Crystal, Symmetry, Functional, Mixing enthalpy with respect to Fm-3m AlN and Fm-3m InN [meV/atom]
ordered Al0.5In0.5N, No. 123, PET-OMat-S (machine-learned potential), 292.7